DFT results

| crystal | functional | specific interfacial energy [J/m^2] |
|---|---|---|
| Mo2B on c-BN(001) | r2SCAN meta-GGA | 4.20 |
| film of NbPt$_{2}$ on Si(100) | r2SCAN meta-GGA | 0.03 |
| film of VRh$_{3}$ on AlGaN$_{2}$(000$\bar{1}$) | r2SCAN meta-GGA | 1.92 |
| Ta3Sn on ZnS(110) | r2SCAN meta-GGA | 0.56 |
| film of Ru$_{2}$Si on Si(100), with segregated Sb | r2SCAN meta-GGA | 0.03 |
| film of PtSi on Si(111), with segregated Zn | r2SCAN meta-GGA | 0.72 |
| film of Ag$_{3}$Sb on Si(100) | r2SCAN meta-GGA | 0.71 |
| film of MgAg on 4H-SiC(0001) | r2SCAN meta-GGA | 1.99 |
| film of VP$_{4}$ on Ge(110) | r2SCAN meta-GGA | 1.13 |
| film of VIr on ZnO(0001) | r2SCAN meta-GGA | -0.73 |
| film of Hf$_{2}$Ga on AlGaN$_{2}$(0001) | r2SCAN meta-GGA | -0.96 |
| VPd3 on SiGe(110) | r2SCAN meta-GGA | -0.48 |